First-principles data

When a substitutional gold impurity at the platinum site in orthorhombic PtSi (1 out of 16) is calculated with DFT (r2SCAN), the substitution energy E_sub is 2.0 eV.
When a substitutional magnesium impurity at the titanium site (site 1 of 3) in Ti₃TaSi₄ [Pmmm, #47] (1 out of 12) is calculated with DFT (r2SCAN) (remark: doubtful: it includes the strain energy of another functional's geometry), the substitution energy E_sub is 1.8 eV.
We ran DFT-PBEsol on a substitutional zinc dopant in Au (1 out of 27) (remark: doubtful) and found that its substitution energy E_sub is -0.4 eV.
We ran TPSS on a substitutional gallium impurity at the carbon site (next to 4 C) in SiC [Pmm2, #25] ((010)-oriented, in-plane biaxial strain of +2.4%, 1 of 16 sites doped) (remark: doubtful: it includes the strain energy of another functional's geometry) and found that its substitution energy E_sub is -2.7 eV.
We ran DFT (LDA) on a substitutional tantalum impurity at the tungsten site in W₂NbCN₂ [P6̄m2, #187] (-2.4% biaxial strain in the (0001) plane (indexed on the ordered cell), 1 in 8) (remark: doubtful: it includes the strain energy of another functional's geometry) and found that its substitution energy E_sub is -1.6 eV.
We ran DFT (r2SCAN) on Sb substituting for Ge (site 2 of 4) in Ge2Si3 [Imm2] (1 in 12) (remark: doubtful) and found that its substitution energy E_sub is 1.1 eV.
We ran AM05 on a substitutional zirconium impurity at the yttrium site in AgYMg [P31m, #157] (1 out of 9) (remark: doubtful: it includes the strain energy of another functional's geometry) and found that its substitution energy E_sub is 1.0 eV.
We ran PET-OMat-S (machine-learned potential) on a substitutional tin impurity at the titanium site in TiZrBa₂O₆ [P4mm, #99] (1 out of 4) and found that its substitution energy E_sub is 4.5 eV.
We ran PET-OMAD-S (machine-learned potential) on W substituting for Ti in TiCo2NiSi5 [Imm2] (1 in 4) and found that its substitution energy E_sub is 1.3 eV.
When a substitutional germanium impurity at the phosphorus site (4-fold site) in orthorhombic WP₂ (1 out of 24) is calculated with PW91 (remark: doubtful: it includes the strain energy of another functional's geometry), the substitution energy E_sub is 1.0 eV.
We ran rVV10 on a substitutional cadmium impurity at the antimony site (site 1 of 2) in Ge₃Sb₂Se₆ [Cm, #8] (1 out of 6) and found that its substitution energy E_sub is -1.0 eV.
When a substitutional tantalum impurity at the niobium site in NbSrKPO₆ [F4̄3m, #216] (1 out of 4) is calculated with DFT (r2SCAN), the substitution energy E_sub is 0.0 eV.
When a substitutional niobium impurity at the zirconium site in cubic ZrN (1 out of 16) is calculated with DFT-PBE (remark: doubtful: it includes the strain energy of another functional's geometry), the substitution energy E_sub is 1.6 eV.
When a substitutional bismuth impurity at the tellurium site (site 1 of 2) in Sn₂SSeTe₂ [P3m1, #156] (1 out of 8) is calculated with optB88-vdW (remark: doubtful: it includes the strain energy of another functional's geometry), the substitution energy E_sub is -0.1 eV.
We ran DFT-PBE on a substitutional lanthanum impurity at the calcium site in In₂CaO₄ [I4₁/amd, #141] (1 out of 4) (remark: doubtful: it includes the strain energy of another functional's geometry) and found that its substitution energy E_sub is -0.3 eV.
When Sb substituting for Se in a sheet of GePtS2Se2 (1 in 12) is calculated with DFT-PBE (remark: doubtful: it includes the strain energy of another functional's geometry), the substitution energy E_sub is 1.2 eV.
We ran DFT-PBEsol on a substitutional aluminum impurity at the silicon site in Ge₃Si₃N₈ [R3, #146] (1 out of 6) and found that its substitution energy E_sub is 1.0 eV.
When a substitutional gold impurity at the zinc site (site 1 of 2) in Zn₂CdTe₃ [P3m1, #156] (1 out of 8) is calculated with PBEsol+D3 (remark: doubtful: it includes the strain energy of another functional's geometry), the substitution energy E_sub is 1.3 eV.
We ran MACE-MPA-0 (machine-learned potential) on In substituting for Ge in MgGe2Br6 [P-3m1] (1 in 8) (remark: doubtful: it includes the strain energy of another functional's geometry) and found that its substitution energy E_sub is -0.1 eV.
When a substitutional antimony impurity at the molybdenum site in MoTaS₂Te₂ [P6̄m2, #187] (1 out of 4) is calculated with DFT-PBE (remark: doubtful: it includes the strain energy of another functional's geometry), the substitution energy E_sub is 2.8 eV.
We ran PBE+D3(BJ) on a substitutional arsenic impurity at the selenium site in sudovikovite (PtSe₂) ((0001)-oriented, in-plane biaxial strain of +1.6%, 1 of 18 sites doped) and found that its substitution energy E_sub is 0.1 eV.
When I substituting for Se (site 2 of 4) in W3MoSe8 [P-6m2] (1 in 32) is calculated with rVV10, the substitution energy E_sub is 1.6 eV.
We ran DFT (r2SCAN) on Te substituting for Se (site 3 of 5) in Cd3Hg3SSe5 [P3m1] (1 in 15) and found that its substitution energy E_sub is 0.5 eV.
When a substitutional scandium impurity at the zirconium site in Ti₃ZrSi₄ [Pm, #6] (-2.4% biaxial strain in the (100) plane (indexed on the ordered cell), 1 in 4) is calculated with DFT (LDA) (remark: doubtful: it includes the strain energy of another functional's geometry), the substitution energy E_sub is 0.2 eV.
When a substitutional nitrogen impurity at the sulfur site (site 1 of 2) in SnSTe [P3m1, #156] (1 out of 8) is calculated with MACE-MPA-0 (machine-learned potential) (remark: doubtful: it includes the strain energy of another functional's geometry), the substitution energy E_sub is 2.8 eV.
When a substitutional copper impurity at the lithium site (site 1 of 2) in Li₄Nb₃Ti [R3̄m, #166] ((111)-oriented, in-plane biaxial strain of -1%, 1 of 16 sites doped) is calculated with DFT-PBE (remark: doubtful: it includes the strain energy of another functional's geometry), the substitution energy E_sub is -1.0 eV.
When Bi substituting for Te (3-fold site) in a sheet of Sb2SeTe2 (1 in 14) is calculated with DFT-PBEsol, the substitution energy E_sub is 0.8 eV.
We ran rVV10 on a substitutional germanium impurity at the gallium site in calcite-type GaBO₃ (1 out of 8) (remark: doubtful: it includes the strain energy of another functional's geometry) and found that its substitution energy E_sub is 2.4 eV.
When a substitutional silicon impurity at the arsenic site in GaInAsSb [P3m1, #156] (1 out of 9) is calculated with DFT (LDA), the substitution energy E_sub is 0.5 eV.
We ran SevenNet-0 (machine-learned potential) on C substituting for N (site 2 of 8) in GeSi2N4 [Pm] (1 in 16) and found that its substitution energy E_sub is 3.2 eV.
When B substituting for Ge in beta-Ge3N4 [P63/m] (1 in 12) is calculated with PET-OMat-S (machine-learned potential), the substitution energy E_sub is 0.3 eV.
We ran DFT (LDA) on a substitutional tellurium impurity at the antimony site (site 4 of 6) in AlGaInSb₃ [Pmm2, #25] (1 out of 12) (remark: doubtful: it includes the strain energy of another functional's geometry) and found that its substitution energy E_sub is 0.4 eV.